Simulation summary

With the RPA on a reaction (on r2SCAN's orbitals), we obtain for Cd₂SeI₂ [I4̄m2] a RPA reaction energy for release of solid iodine of 1.05 eV per I atom.